With r2SCAN, we obtain for intermetallic HfAl$_5$ [Cmmm] (remark: without LO-TO splitting) a highest zone-center phonon frequency of 330 cm⁻¹.
With mBJ, we obtain for aluminum tantalate (AlTaO$_4$) [Cmmm] (on the lattice of GaTaO4) a calculated smallest direct gap of 3.350 eV.